the aqueous oxidation of the Ge-Ge bond of GeH(GeH3)(SiH3)-GeH3 (a cluster model of SiGe) by H2O2, 3 further explicit waters, etchant at 1 mol/L, one-step oxidation
functional: PBE0-D3(BJ)/SMD//B3LYP-D4
remark: this method missed its lab check
Gibbs energy of the transition state relative to the separated reactants (2 Ge-O bonds form, Ge-Ge breaks and O-O breaks, 25 °C): 165.2 kJ/mol

wet-chemical oxidation of the Ge-Ge bond in the germanium model cluster GeH₂(GeH₃)-GeH₃ by aqueous H₂O₂ containing HF, 3 additional explicit water molecules, 1 M preassociated etchant, single-step oxidation
functional: ωB97M-V/SMD//B3LYP-D4
remark: this method missed its lab check; probably too high, as this functional overestimates saddles with a long O-O bond
Gibbs energy of the transition state relative to the separated reactants (2 Ge-O bonds form, Ge-Ge breaks, O-O breaks and 2 H transfers, 25 °C): 165.7 kJ/mol

aqueous oxidation of the Si-H bond of Si-H on the dimer of a nine-atom cage cut from Si(100) and capped with H (a cluster model of silicon) by H2SO5, 3 additional explicit water molecules, 1 M preassociated etchant, single-step oxidation
functional: ωB97M-V/C-PCM//B3LYP-D4
remark: this method missed its lab check; probably too high, as this functional overestimates saddles with a long O-O bond
Gibbs energy of the transition state relative to the separated reactants (Si-O forms, H-O forms, Si-H breaks, O-O breaks and H transfer, 25 °C): 146.1 kJ/mol

the aqueous cleavage of the Ti-N bond of Ti(OH)3-NHTi(OH)3 (a cluster model of the oxidised surface of a nitride of Ti) by acid hydrolysis with H3O⁺, 3 further explicit waters, etchant at 1 mol/L, hydrolysis
functional: ωB97M-V/SMD//B3LYP-D4
remark: this method missed its lab check; no saddle was found, so a constrained structure stands in for it; includes the metal's uptake of water; the metal may hold too few waters; forms with a further bridge, which can be much lower, were left out
Gibbs energy of the transition state relative to the separated reactants (Ti-N breaks, 25 °C): -17.1 kJ/mol